Simulation summary

CaFeCoC₂ (space group I4̄m2, No. 119), (100) surface, 5.1 Å thin film by HSE06 (remark: doubtful) -> work function 4.05 eV
V₂MoMn (space group Fm3̄m, No. 225), (110) surface, 10.4 Å thin film by PBEsol -> work function 4.70 eV
Rh₂Ga₂Ge (space group P3̄m1, No. 164), (101̄0) surface, 3.6 Å thin film by PBEsol (remark: doubtful) -> work function 4.55 eV
HfZrSn₂Se₈, two-dimensional crystal by vdW-DF3-opt2 (remark: doubtful) -> work function 6.04 eV
Sc₃CP (space group Cmcm, No. 63), (110) surface, 6.6 Å thin film by r2SCAN+D3(BJ) -> work function 3.32 eV
Sc₅RhPd₄ (space group P4/mmm, No. 123), (101) surface, 12.8 Å thin film by HSE06 -> work function 3.50 eV
SrMgGaGe2 (space group I-4m2), (100) surface, 8.6 Å film by HSE06 -> work function 3.54 eV
ScZr₂P (space group Cmcm, No. 63), (001) surface, 12.5 Å thin film by MS-PBEl -> work function 3.16 eV